Calculated properties

TaS₂ (tantalum disulphide), Vac(Ta)⁰ center in a sheet, 36-atom cell, S-rich by LDA (remark: doubtful) → energy of formation 0.80 eV
ordered Mg₀.₇₅Cd₀.₂₅, (111)-cut slab, about 8 Å thick, with Hg for the outermost Cd by LDA (remark: doubtful) → nearest-neighbour distance from a substitution site to the rest of the slab 2.991 Å
TaMoN [P4/nmm, No. 129], F(N) center, 1 in 8 by PBEsol → electronic DOS in a window of about ±0.4 eV centered on the Fermi energy 0.338 states/eV per atom
rock salt calcium monoselenide [Fm-3m, No. 225], Seᵢ⁰ center, 32-atom cell by PBEsol → maximum change in position of a host atom 0.691 Å
Hf2MoWFe8 [P3m1] by PBEsol (remark: doubtful) → electronic DOS in a window of about ±0.4 eV centered on the Fermi energy 1.268 states/eV per atom, near-EF spin polarization 2.37 %, highest spin moment of any atom 1.143 Bohr magnetons, alloy formation enthalpy from the P63mc parent compounds HfWFe₄ and HfMoFe₄ -0.295 meV atom⁻¹
ZrTi3O8 [C222], Nb substituting for Ti (site 2 of 2), 1 in 9 by PBE → cell parameter a 5.485 Å, b lattice parameter 9.998 Å, c lattice constant 5.491 Å, average bond length at the dopant site (6 nearest neighbors) 1.991 Å, relative change in volume per atom 1.170 %
RuIr (10-10) surface [P-3m1, No. 164], 9.4 Å film by PET-MAD-S 1.6 (machine-learned potential) → γ_surf 2.84 J/m²
Ga₂AsN (010) surface [Cm, No. 8], 5.3 Å film by PBEsol → CBM depth below vacuum 4.21 eV
scheelite-type lutetium vanadate (001) surface, 5.5 Å film by PBE → VBM depth below vacuum 7.40 eV
BAlSb₂ [R3m, No. 160], Cuᵢ⁰ center, 28-atom cell, from the pure elements by MACE-MPA-0 (machine-learned potential) → energy of formation 0.68 eV
ordered Cs₀.₅Rb₀.₅Cl [P4/mmm, No. 123], Te(Cl) center, 1 in 16 by PBEsol → calculated maximum bandgap in the neighbourhood of the Fermi energy 3.204 eV, calculated electronic gap between occupied and empty levels 0.205 eV
HfWO₄ (010) surface [Cmmm, No. 65], 7.0 Å film by LDA → work function 3.97 eV
Ge₂Si [Pmn2₁, No. 31], Ga(Ge) center (next to 3 Ge and 1 Si), 1 in 16 by GFN1-xTB (tight binding) → calculated electronic gap between occupied and empty levels 0.000 eV
BiSb5Te9 [Cm], sheet, 2 layers by PBE+D3(BJ) → VBM depth below vacuum 4.70 eV
cubic vanadium(IV) carbide, Sc(V) center, 1 in 16 by r2SCAN → electronic DOS in a window of about ±0.4 eV centered on the Fermi energy 0.528 states/eV per atom
CuAu-ordered AlInAs2 [P-4m2] by PBE → compression modulus 58 GPa